DFT results

Bi3SbTe6 (space group Cm); HSE06+D3(BJ) (remark: doubtful: it includes the strain energy of another functional's geometry); ΔE_mix vs. R3m Bi₂Te₃ and R3m Sb₂Te₃: 1.026 meV/atom